compound  symmetry  theory  bulk modulus [GPa]
Rh2Cr  I4/mmm  r2SCAN  275